Calculated properties

DFT-PBE predicts that TaRe2P2 (Pmm2) has a ΔEf of -0.28 eV per atom.
r2SCAN+U predicts that Pb2FeF6 (Cmce) has a ΔEf of -2.55 eV per atom.